{"compound": "Ni3O4", "space_group": "Fd-3m", "system": "(100) surface, ending in half a plane of Ni over Ni2O4", "method": "r²SCAN", "m_loc of the uppermost Ni sites [Bohr magnetons]": 1.39}
{"compound": "Mg₂MnTe₃", "space_group": "Cc", "system": "(0 1 0)-oriented surface, MgMnTe₂ termination above Mg₂Te₂", "method": "r2SCAN+rVV10", "m_loc of the uppermost Mn sites [Bohr magnetons]": 4.41}